| Compound | Symmetry | Theory | Result |
|---|---|---|---|
| Sc2MnSi2 | P4/mbm | r2SCAN meta-GGA | Bader partial charge averaged over Sc sites 1.49 e; Bader partial charge averaged over Mn sites -0.06 e; Bader partial charge averaged over Si sites -1.46 e |
| YRhGa4 | Pmma | r2SCAN meta-GGA | plasma energy ħω_p 2.98 eV; rms band velocity at the Fermi level 4.34 ×10⁵ m/s; product of electrical resistivity ρ and carrier mean free path λ 29.5 ×10⁻¹⁶ Ω m²; plasma frequency along the direction where it is lowest 2.71 eV; maximum plasma frequency 3.16 eV; ρλ along the most favorable axis 23.9 ×10⁻¹⁶ Ω m² |
| YZrTe4 | P2/m | r2SCAN+rVV10 | real dielectric function ε1(633 nm) 4.8; imaginary part of the dielectric function at 633 nm 12 |
| C12H15ClO3S | C2 | r2SCAN+rVV10 | theoretical E_gap 3.67 eV |